DFT results

Task: estimate the HSE06 on r²SCAN geometries result for an In atom (neighbours O at 2.03, 2.09, 2.21 and 2.22 Å; nearest metal In at 3.04 Å; 2.26 Å from the defect) at an O vacancy (charge +1; the missing O was bonded to 4 In; nearest metals In at 2.2 Å, In at 2.3 Å, In at 2.5 Å, In at 2.5 Å and Ga at 3.5 Å) in reduced-density amorphous InGaZnO₄ (ρ = 5.53 g cm⁻³) (remark: a learned potential made the glass; this form is never the stable one in HSE06).
Answer: s-projected atomic spin population (PAW sphere) 0.058 electrons, p component of the local spin magnetization in the PAW sphere 0.041 electrons and d component of the site-projected spin magnetisation (PAW sphere) 0.011 electrons